At the PBEsol level, α-quartz silica (P3221, trigonal) shows an energy per atom referenced to the P1 structure of -34.14 meV/atom.